DFT results

compound, system, theory, remark, maximum Hirshfeld spin population on a single dimethylamido ligand, Hirshfeld α−β spin population on the methanethiolato ligand
gaseous Hf(NMe2)3(SMe)⁻, "doublet, anion of: tris(dimethylamido)(methanethiolato)hafnium", ωB97X-D3(BJ), the ion is at best metastable, 0.11, 0.14